Simulation summary

formula	space group	system	experimental value	theory	remark	workfunction [eV]
CdSnP2	R3m	(11-20) surface, 6.3 Å film	-	DFT (PBE)	-	5.1
CsVAs2Te7	C2	(100) surface, 10.6 Å film	-	AM05	-	4.2
InBi	-	(100) film, about 10 Å thick, with Sb for the outermost Bi	-	DFT-LDA	-	4.3
AgCu	P3m1	(112̄0) slab, t_film = 4.1 Å	-	r2SCAN meta-GGA	doubtful	4.3
TaN	-	(11-20) film, about 7 Å thick, with Nb for the outermost Ta	-	HSE06 hybrid DFT	doubtful: this k-mesh is coarse for a metal	4.0
FeNiB₂	Pmn2₁	(010) slab, t_film = 15.6 Å	-	DFT-LDA	doubtful	4.7
MoRu	P6̄m2	(112̄0) slab, t_film = 6.9 Å	-	r2SCAN meta-GGA	-	4.1
GaS	-	neutral Ga-on-S antisite in a sheet, 36-atom cell	-	r2SCAN+rVV10	doubtful	5.1
HfTiSi₄	Amm2	(010) slab, t_film = 5.4 Å	-	optB88-vdW	-	4.3
Mn₂SeTe	P4mm	ultrathin sheet, layer count 2	-	DFT-LDA	doubtful	4.2
NbPSe	Immm	(001) surface, 6.2 Å film	-	DFT (PBEsol)	-	4.9
FeB-type TiSi	Pnma	(100) surface, 9.6 Å film	-	DFT-LDA	-	3.2
NbN	I4₁md	(110) slab, t_film = 4.1 Å	NbN (phase not stated): work function = 3.92 eV	DFT (PBE)	-	2.9
NbS₂	P6₃/mmc	ultrathin sheet, layer number N = 1	-	DFT-LDA	-	6.3
MnP-type NiSi	Pnma	(100) surface, 5.0 Å film	NiSi (Pnma): work function = 4.84 eV	DFT-LDA	-	5.1
TaSi	P6₃/mmc	(0001) slab, t_film = 14.8 Å	-	r2SCAN meta-GGA	-	4.8
WC-type TaC	-	(112̄0) slab, t_film = 6.0 Å	TaC (Fm-3m): work function = 3.93 eV (298 K)	DFT (PBE)	-	4.0
CuZr₂	I4/mmm	(001) slab, t_film = 5.5 Å	-	r2SCAN meta-GGA	-	3.7
ScCu₂N₂Cl	P6̄m2	(112̄0) slab, t_film = 7.9 Å	-	r2SCAN meta-GGA	-	4.7
MgSc₂Ga₂	P4/mbm	(100) slab, t_film = 3.6 Å	-	r2SCAN meta-GGA	-	3.4
CrSi₂	P6₄22	(0001) slab, t_film = 10.5 Å	CrSi2 (P6222): work function = 3.7 eV	rSCAN	-	4.3
AuAg₃	P6₃/mmc	(0001) slab, t_film = 9.6 Å	-	DFT (PBE)	-	4.6
NbZrCN	P4/mmm	(110) slab, t_film = 9.0 Å	-	DFT (PBE)	-	3.0
SnSi	I4̄m2	(100) slab, t_film = 10.7 Å	-	RPBE	-	4.1
GaAl₄	-	(001)-cut slab, ~12 Å thick ({311} of the parent cubic lattice)	-	DFT (PBEsol)	-	4.1
W₂MoSi₆	Fmmm	(100) slab, t_film = 9.1 Å	-	DFT (PBE)	-	4.3
NbMoN₂	P6̄m2	(112̄0) slab, t_film = 8.9 Å	-	AM05	-	3.8
Pb₂SSe	R3̄m	(112̄0) slab, t_film = 6.4 Å	-	DFT (PBE)	-	4.3
WMo	Cmmm	(010) surface, 8.9 Å film	-	RPBE	-	4.6
HfNbO4	P21/c	(001) surface, 5.3 Å film	-	BLYP	-	4.1
Zr₃TaTe₈	P2/m	ultrathin sheet, layer number N = 1	-	PBE+D3(BJ)	-	4.7
gamma''-Ni₃Nb	-	(100) slab, t_film = 5.5 Å	-	DFT (PBE)	-	4.5